magnesium monoxide (MgO) (No. 225), P_{Mg}, charge +1, no free-carrier scattering, 1e20 defects/cm³ by PBEsol (partly with r2SCAN force constants) + T-matrix and Boltzmann transport (remark: the same calculation in r2SCAN missed its lab check on dopants that give free carriers; the defect's scattering is probably a little low) => κL (300 K, defect IFC perturbation only) 41.5 W/m·K
columbium carbide (NbC) (No. 225), W in solid solution, rich limits set by the pure elements or spontaneous vacancies, ignoring other compounds by optB86b-vdW on r2SCAN geometries (remark: not checked against measurements; this route is in doubt) => equilibrium activation energy for diffusion by the interstitial mechanism, relative to its most stable site (Nb-rich limit) 10.12 eV, equilibrium activation energy for diffusion by the interstitial mechanism, relative to its most stable site (C-rich limit) 10.24 eV
hexagonal lanthanum sesquioxide (No. 164), Hf_{La}, in its lowest form at each charge by HSE (remark: not checked against measurements) => relaxation volume for q = -1, EF at the VBM -0.3 Å^3, relaxation volume of the defect with charge -1, electron chemical potential at the CBM -1.1 Å^3, formation energy shift per percent of tensile biaxial (001) strain, q = -1, at EF = EV -9 meV/%, dE_f/dε for uniaxial stress ∥ [100] (ε > 0 in tension, q = -1, EF = E_VBM, min. over orientations) -63 meV/%, formation energy change per unit tensile strain under [100] uniaxial stress, highest value over orientations, q = -1, EF at the valence band maximum 30 meV/%
GaN (wurtzite), Mg content 16.7% and Hf content 16.7% of cation sites, (0001) film at +2% biaxial strain, one quasi-random Ga32Mg8Hf8N48 cell by GGA-PBEsol (remark: the same calculation in HSE06 missed its lab check) => computed band gap (counting any defect levels) 1.53 eV
cubic yttrium sesquioxide, v_{O}–v_{O} pair, in its lowest form at each charge by HSE (remark: not checked against measurements) => change in defect formation energy at -1.5% volumetric strain under hydrostatic deformation, charge state 0 25 meV, change in defect formation energy at +1.5% volumetric strain under hydrostatic deformation, charge state 0 -35 meV, ΔEf at -2% biaxial strain in the (001) plane, lowest-energy defect orientation, q = 0 -16 meV, ΔEf at +2% biaxial strain in the (001) plane, lowest-energy defect orientation, q = 0 -112 meV, formation enthalpy change of the defect in charge state 0 with uniaxial loading along [110] to -1% strain, preferred orientation 2 meV, formation enthalpy change of the defect in charge state 0 with uniaxial loading along [110] to +1% strain, preferred orientation -18 meV
Ruddlesden-Popper Sr2TiO4 with 1 Zr for Ti in 4 formula units, stress-free, space group P4/m, the ideal Ruddlesden-Popper cell's axes a ≤ b, single domain at 0 K and fixed strain by LDA (remark: the same calculation in r2SCAN+rVV10 missed its lab check) => relative permittivity εr in the b direction from the D–E chord between ±1 MV/cm 73.7, P(1 MV/cm) − P(0) along b 6.44 μC/cm2, b-axis energy storage density (ESD) at 1 MV/cm 3.07 J/cm³
Cu (Fm-3m), Hf on Cu's site at the 1/2⟨110⟩ 60° dislocation, Burgers vector 1/2⟨110⟩, line along ⟨110⟩, glide plane (111), one defect per 7.6 Å of line by GGA-PBEsol => shortest interatomic distance to Hf in the bulk crystal 2.57 angstrom, q_Löwdin(Hf), bulk -0.72 e
gaseous Mo(CO)(CNMe), name: carbonyl(methyl isocyanide)molybdenum by ωB97M-V//ωB97X-D3(BJ) (remark: a ground state's spin is unsure) => ground state multiplicity M 3
c-elemental silicon, B_{Si}–Si_{i} pair, charge 0, spin 1/2, about Cs symmetry, nucleus: Si with 4 Si at 2.32 to 2.38 Å, 4.58 Å from the atom with the most spin by DD-PBE0 on HSE06 geometries (remark: this charge is never the stable one) => spin density integrated over the atom's Voronoi cell 0.035 electrons
*CH2NH2 → *CHNH2 + *H over Ru(0001) by rev-vdW-DF2 (remark: not checked against measurements) => reaction energy at infinite separation of the adsorbed species -0.24 eV
amorphous HfO2 with 6.7 OH per nm², inhibitor layer of 3-hexyne (bound by hexyne + H* → C6H11*), 1.19 nm² cell by ωB97M-V//r2SCAN+rVV10 (remark: r2SCAN+rVV10 missed its lab check on layers' densities and losses; one patch of a glass that a learned potential made; this layer may not form) => saturated surface coverage, with filling stopped when sites run out or the energy gain per further molecule is more than 0.5 eV below that of the first 2.5 molecules per nm²
SiOCH, modeled as methylated amorphous SiO2 with 2.8 Si-CH3 and 1.4 OH per nm², reaction O-H* + AlEt3 → O-AlEt2* + C2H6 (AlEt3 = triethylaluminium), 1.45 nm² cell by rev-vdW-DF2//r2SCAN+rVV10 (remark: r2SCAN+rVV10 missed its lab check on barriers; one patch of a glass that a learned potential made; the slab may have a lower form) => energy barrier with respect to the adsorbed state 0.27 eV, ETS relative to the separated reactants -0.69 eV
cleavage of hydrogen from surface-bound TaHF4, with TaF4 and H both staying adsorbed, on Al3Ta(110) terminated by aluminum by harmonic transition-state theory on RPBE//rev-vdW-DF2 => lg(k_fwd/s⁻¹) at 200 °C 10.8, lg(k_fwd/s⁻¹) at 300 °C 11.3, lg(k_fwd/s⁻¹) at 400 °C 11.6, log10 of the site-normalized backward rate constant in s⁻¹ at unit coverages, 300 °C 12.4
N2H4 adsorbed on the (0001) face of β-Si3N4 carrying 6.0 × 10¹⁴ cm⁻² OH and 6.0 × 10¹⁴ cm⁻² NH, coverage 0.67 per nm², intact by r2SCAN+rVV10 (remark: the surface is metastable, as it has a lower form) => shortest donor-H-to-acceptor distance in O-H···N hydrogen bonds from the surface 1.69 angstrom, maximum change in N–H bond length upon adsorption 0.007 angstrom, largest change in N-N bond length on adsorption 0.001 angstrom
second transition state in the aqueous cleavage of the Si-O bond of Si(CH3)3-OSi(OH)3 (a cluster model of a silylated oxide or low-k film) by NH2O⁻, 3 further explicit waters, etchant at 1 mol/L, associative path; at this point: Si-O breaks by ωB97M-V/SMD//B3LYP-D4 => Wiberg bond index of the Si–O bond to the leaving group 0.22, intrinsic atomic orbital partial charge on the central silicon atom 1.52 e, IAO-derived partial atomic charge on the O being displaced -1.05 e
zinc-blende GeSi, Co_{Si} by DD-RSH-CAM (remark: this charge state isn't settled) => nearest-neighbour distance dNN of Co (neighbour: Ge), charge +1 2.44 angstrom, displacement of Co from the lattice site in charge state +1 0.08 angstrom, nearest-neighbour distance dNN of Co (neighbour: Ge), charge 0 2.44 angstrom, displacement of Co from the lattice site in charge state 0 0.03 angstrom, nearest-neighbour distance dNN of Co (neighbour: Ge), charge -1 2.40 angstrom, displacement of Co from the lattice site in charge state -1 0.04 angstrom
hydroxylated α-Al2O3(0001), with 15.3 bridging OH per nm², band of the bend of OH bonded to two Al (the highest in wavenumber of 4 such; 6 modes per cell) at the reacting site before the step O-H* + O-MoF5* → (O)2MoF4* + HF (earlier: MoF6 binds at O-H and loses F as HF), 1.4 nm² cell by GGA-PBEsol (remark: such values missed their lab check in r2SCAN+rVV10) => intensity-weighted harmonic frequency ΣI_iω_i/ΣI_i 926 cm⁻¹
amorphous HfO2 on amorphous InGa3Zn2O8, Zn atom (bonded to 4 O at 1.90 to 2.02 Å; 6.2 Å into the amorphous InGa3Zn2O8 from the interface) in a stack by HSE06 ΔSCF (remark: atoms' shifts narrowly missed their lab check; one small model of the interface) => Zn 2p binding energy shift relative to the average inside the amorphous InGa3Zn2O8 -0.45 eV
polar orthorhombic (Pca21) Hf0.5Zr0.5O2 with Cr on 6.25% of the cation sites and compensating vacancies on 1.56% of the O sites, stress-free, one quasi-random Hf15Zr15Cr2O63 cell, uniform polarization reversal with the polar and spacer layers swapping roles by r2SCAN+rVV10 (remark: the band's highest image may be no saddle; another path to the same state is lower) => cell volume per cation at the saddle point 35.92 Å^3, computed band gap (at the transition state) 1.83 eV
amorphous MoO3, OH coverage 4.1 nm⁻² (native MoOx model), reaction MoCl5 → MoCl4* + Cl* at a full inhibitor layer of 3-hexyne (bound by hexyne + H* → C6H11*; 2.7 per nm²), less one molecule per cell,, 1.46 nm² cell, gas at 10 Pa by transition-state theory on HSE06-D3(BJ)//r2SCAN+rVV10 (remark: not checked against measurements; a product has no bond to the surface, and might desorb; its electronic state is in doubt; one patch of a glass that a learned potential made; the product can fall back, so it assumes a further step that takes 1 s; the top may be a constrained point on the way into the layer; with estimated vibrations) => log10 of the net rate per site in s⁻¹ at 250 °C, ignoring competing reactions -1.7, log10 of the net rate per site in s⁻¹ at 400 °C, ignoring competing reactions -4.7, log10 of the net rate per site in s⁻¹ at 550 °C, ignoring competing reactions -6.6
(10-14) surface of CoCl2, reaction Co(acac)2* → Co vacancy + Co(acac)2(g) at a top Co atom (originally bonded to 5 Cl), 1.49 nm² cell by rev-vdW-DF2//r2SCAN+rVV10 (remark: not checked against measurements; another spin state is close in energy; its electronic state is in doubt) => energy required for desorption of the etch product 1.30 eV
an isolated pair of neutral Os and Au atoms, lowest electronic state found, relative to the separate atoms by scalar-relativistic LDA (remark: not checked against measurements) => pair potential V(r) at r = 0.45 Å 7854.1 eV, pair potential V(r) at r = 0.5 Å 5468.9 eV, pair potential V(r) at r = 0.6 Å 2799.5 eV, pair potential V(r) at r = 0.7 Å 1547.5 eV, pair potential V(r) at r = 0.8 Å 891.1 eV, pair potential V(r) at r = 0.9 Å 527.9 eV
atomic Cl adsorbed on Al-terminated θ-CuAl2(001) precovered with 9.6 Cl per nm², 1.46 nm² cell by rev-vdW-DF2 (remark: the surface itself rearranges; an adsorbed state may be short-lived; the layer has a lower arrangement that the search missed; may include a further rebuilding of the surface) => shortest Cl-Al distance (adsorbate Cl, surface Al) 2.13 angstrom
amorphous In-Ga-Zn oxide (In:Ga:Zn = 2:1:1), Zn atom (bonded to 4 O; 3.05 Å from the defect) at an O vacancy holding one H (charge -1; as H on metal; the missing O was bonded to 3 In and 1 Zn; nearest metals In at 2.0 Å, In at 2.1 Å, Zn at 2.3 Å, In at 2.5 Å and Zn at 3.3 Å) by HSE06 on r2SCAN geometries (remark: such values missed their lab check; a learned potential made the glass; it may ionize in a larger cell; metals trap two of the electrons, and in HSE06 such forms are almost never as stable as charge +1; includes a lasting rearrangement of the glass) => ⁶⁷Zn quadrupolar coupling constant C_Q 24.2 MHz